r2SCAN+U gives MnVF6 (P-1) a volume of 13.3 Å^3/atom. r2SCAN+rVV10 predicts that RbK2Sn2Br7 (Imm2) has a me* (DOS) of 1.3 m₀, a conduction band effective density of states Nc at room temperature of 3.9e+19 per cm³, an energy separation between the two lowest conduction bands of 0.29 eV, an effective hole mass of 0.53 m₀, a hole density-of-states effective mass of 1.4 m₀ and a VB effective density of states at room temperature of 4.3e+19 per cm³. r²SCAN predicts that RbTl2SbO4 (Cm) has a magnitude of the Sb quadrupole coupling constant of 66.8 MHz and a highest Sb NQR frequency of 19.4 MHz. r²SCAN gives Ti3V2Ga3 (Immm) a volume of 15.2 Å^3/atom. r2SCAN+U gives La2MnO6 (C2/c) a zz component of the La electric-field-gradient tensor in its principal axis system of -7.45 ×10²¹ V/m², a lanthanum electric field gradient (EFG) asymmetry parameter of 0.61, a magnitude of the La quadrupole coupling constant of 37.1 MHz, a highest La NQR frequency of 7.64 MHz, a zz component of the Mn electric-field-gradient tensor in its principal axis system of 7.91 ×10²¹ V/m² and a manganese electric field gradient (EFG) asymmetry parameter of 0.12. r²SCAN gives L10 FeNi a bulk resistivity times mean free path along the axis where the product is largest of 7.44 ×10⁻¹⁶ Ω m² and a degree of spin polarization of the current of 38 %. r²SCAN gives La5Si3 (P63/mcm) a Curie temperature of 155 K, a MFA critical temperature Tc of 272 K, a θCW of 256 K and a magnon bandwidth W of 688 meV. r²SCAN predicts that TaNiRuIr (Pmmm) has an ε1 at 633 nm of 15 and an ε″(633 nm) of 37. r²SCAN predicts that YPt2Ga2 (P4/nmm) has a bulk modulus K of 144 GPa. r2SCAN+rVV10 gives BaB2Se4 (Cccm) an elastic modulus c11 of 127 GPa, an elastic modulus c12 of 18.5 GPa, an elastic modulus c13 of 17.7 GPa, an elastic modulus c22 of 56.5 GPa, an elastic modulus c23 of 27.3 GPa and an elastic modulus c33 of 54.5 GPa. r²SCAN gives Sr5Al2Sn5 (C2/m) a ΔHf of -0.57 eV/atom. r2SCAN+U+rVV10 predicts that LiTl2CrCl6 (P-3m1) has an energy offset ΔE to the next same-spin valence band of 0.01 eV.